crystal  symmetry  theory  remark  energy of mixing from Ag and Pt in the Fm-3m structure [meV/atom]
tetragonal Ag-Pt compound AgPt  P4/mmm  DFT (r2SCAN)  doubtful: it includes the strain energy of another functional's geometry  12.80